MoFe₄ (I4/m)
functional: GGA-PBEsol
D(E) averaged from about 0.4 eV below to about 0.4 eV above E_F: 0.797 states/eV per atom
spin polarization near the Fermi level: 5.59 %
maximum local spin moment: 2.190 μB

NiPO₄ (nickel(III) phosphate) (I4₁md)
functional: GGA-PBEsol
highest zone-center phonon frequency of the computed cell: 868.0 1/cm
maximum local spin moment: 0.810 μB

kesterite CZTSe
functional: HSE
remark: doubtful
calculated maximum bandgap in the neighbourhood of the Fermi energy: 0.797 eV
experiment: band gap = 1.05 eV (kesterite, 300 K, direct)

MoRuAl₄ (Cmmm)
functional: GGA-PBEsol
elastic Debye temperature θ_D: 389.4 K

SrAg₆Zn₆ (C2/m)
functional: rev-vdW-DF2
D(E) averaged from about 0.4 eV below to about 0.4 eV above E_F: 0.328 states/eV per atom

Ge3N4 (P31c), Cu substituting for Ge (site 2 of 2), 1 in 12
functional: r²SCAN+rVV10
net spin magnetic moment per cell: 3 μB
maximum local spin moment: 0.852 μB

Co₅Ga₄Al(110) surface (P4/mmm), film 6.0 angstroms in thickness
functional: LDA
calculated E_gap: 0.0 eV

Ca4IrZn (C2/c), (001) surface, 5.5 Å film
functional: LDA
E_surf: 0.7 J m⁻²

Y₃Sc₃RhSi₂ (P-62m)
functional: HSE
calculated E_gap: 0.0 eV

Zr6CoSi2 (P31m), Zn substituting for Co, 1 in 6
functional: SG4
D(E) averaged from about 0.4 eV below to about 0.4 eV above E_F: 1.032 states/eV per atom

Y₂Co₂In (C2/c)
functional: LDA
total magnetic moment per atom: 0.1 μB per atom

CaMgPt₂Al₂ (P-3m1)
functional: GGA-PBEsol
volume per atom: 19 Å^3/atom

L12 Pd₃Fe
functional: PET-OMat-S (machine-learned potential)
volume per atom: 15 Å^3/atom

Sn₄GeTe₅ (C2/m), neutral Sn on the Te site (Sn_{Te}) (site 2 of 3), supercell size: 30 atoms
functional: r²SCAN
average outward displacement of the defect's nearest neighbors: -0.155 Å

Co₂Si₃(0001) surface (P-3m1), film 13.9 angstroms in thickness
functional: PBEsol+SOC
D(E) averaged from about 0.2 eV below to about 0.2 eV above E_F: 0.418 states/eV per atom
maximum local spin moment: 0.356 μB
largest magnitude of the atomic orbital moment μ_L: 0.007 μB

Y2PtSi, (001) film, about 7 Å thick (on the ordered crystal's own axes), with Sc for the outermost Y
functional: r²SCAN
D(E) averaged from about 0.2 eV below to about 0.2 eV above E_F: 0.377 states/eV per atom